Calculations on the lithium vanadium oxide LiVO2 (space group Cm, monoclinic) with DFT-PBE yield a crystallographic density D_x of 4.34 g/cm^3, a formation energy ΔE_cp relative to the most competing phases of -24 meV per atom and a cohesive energy (E_coh) of 5.59 eV atom⁻¹. Experiment gives LiVO2 (R-3m) a density of 4.4 g/cm³. With DFT-PBE, we obtain for KNiIO6 (potassium nickel(IV) periodate) (space group P312, trigonal) a crystallographic density D_x of 3.93 g/cm^3, a formation energy ΔE_cp relative to the most competing phases of 12 meV per atom and a cohesive energy (E_coh) of 3.59 eV atom⁻¹.